r2SCAN+rVV10 run on clean Ag(100) surface after uptake of 6.0 F atoms/nm², lateral cell area of 1.33 nm² (remark: from a provisional projection) finished: mean F-Ag ICOHP (added F bonded to 4 Ag) = -0.62 eV, mean F-Ag bond order ICOBI (added F bonded to 4 Ag) = 0.09